DFT results

amorphous gallium zinc oxide with an atomic Ga:Zn ratio of 5:1, Ga atom (neighbours O at 1.86, 1.92, 1.92, 1.94 and 2.02 Å; nearest metal Ga at 2.82 Å; 4.04 Å from the defect) at interstitial H (charge 0; as H on metal; nearest metals Ga at 2.0 Å, Ga at 2.4 Å, Ga at 2.9 Å, Ga at 3.0 Å and Ga at 3.0 Å) by HSE06 on r2SCAN geometries (remark: a learned potential made the glass; this form is never the stable one in HSE06) => N$_{s}$↑ − N$_{s}$↓ in the atom's PAW sphere 0.001 electrons, p-electron spin moment of the atom within its PAW sphere 0.002 electrons, atomic d spin population ρ$_{d}$ within the PAW radius 0.001 electrons
amorphous gallium zinc oxide with an atomic Ga:Zn ratio of 1:2, Ga atom (neighbours O at 1.89, 1.93 and 2.00 Å; nearest metal Zn at 3.09 Å; 2.67 Å from the defect) with the most spin in its sphere at an O vacancy holding one H (charge 0; as H on metal; the missing O was bonded to 1 Ga and 3 Zn; nearest metals Zn at 1.7 Å, Zn at 1.9 Å, Zn at 2.3 Å, Ga at 2.7 Å and Zn at 3.3 Å) by HSE06 on r2SCAN geometries (remark: a learned potential made the glass; this form is never the stable one in HSE06) => N$_{s}$↑ − N$_{s}$↓ in the atom's PAW sphere 0.124 electrons, p-electron spin moment of the atom within its PAW sphere 0.061 electrons, atomic d spin population ρ$_{d}$ within the PAW radius 0.014 electrons
amorphous multicomponent oxide with In, Ga and Zn cations in a mole ratio of 4:2:3, In atom (neighbours O at 2.11, 2.13, 2.14 and 2.22 Å; nearest metal Ga at 3.14 Å; 1.69 Å from the defect) with the most spin in its sphere at an O vacancy holding one H (charge 0; as H on metal; the missing O was bonded to 1 In, 1 Ga and 2 Zn; nearest metals In at 1.7 Å, In at 2.2 Å, In at 2.3 Å, Zn at 2.9 Å and Ga at 3.4 Å) by LAK on r2SCAN geometries (remark: a learned potential made the glass; this form is never the stable one in HSE06) => N$_{s}$↑ − N$_{s}$↓ in the atom's PAW sphere 0.078 electrons, p-electron spin moment of the atom within its PAW sphere 0.084 electrons, atomic d spin population ρ$_{d}$ within the PAW radius 0.007 electrons
amorphous indium zinc oxide with an atomic In:Zn ratio of 1:1, In atom (neighbours O at 2.16, 2.22, 2.22, 2.25, 2.26 and 2.28 Å; nearest metal Zn at 2.89 Å; 4.84 Å from the defect) at an O vacancy (charge +1; the missing O was bonded to 1 In and 2 Zn; nearest metals Zn at 1.7 Å, Zn at 2.0 Å, In at 2.4 Å, In at 3.4 Å and Zn at 3.6 Å) by LAK on r2SCAN geometries (remark: a learned potential made the glass; the structure isn't a minimum in HSE06; it may ionize in a larger cell; this form is never the stable one in HSE06) => N$_{s}$↑ − N$_{s}$↓ in the atom's PAW sphere 0.004 electrons, p-electron spin moment of the atom within its PAW sphere 0.000 electrons, atomic d spin population ρ$_{d}$ within the PAW radius 0.000 electrons